We ran PBE on In2GaAlAs4 (Pmm2) (-2.4% biaxial strain in the (100) plane, other dimensions held) and found that its m_h* (harmonic average over directions) is 0.114 m0.
We ran PBEsol on Ta2WMo2 (Fmmm) and found that its lattice parameter a is 3.185 Å, its lattice parameter b is 4.556 Å, its unit-cell edge length c is 22.37 Å, its mass density is 15.10 g/cm³, its average nearest-neighbor distance is 2.724 Å and its shortest bond length from Mo to its first coordination sphere is 2.667 Å.
When Pb2In2O5 (Ima2) is calculated with HSE06, the calculated E_g is 2.35 eV.
We ran PBEsol on ordered CuIn0.5Al0.5O2 (P-6m2) ([0001] axis strained uniaxially by +2%) and found that its mean atomic volume is 11.8 A^3/atom.